First-principles data

PtAcSi (#109); r²SCAN; V/N 23.8 Å³/atom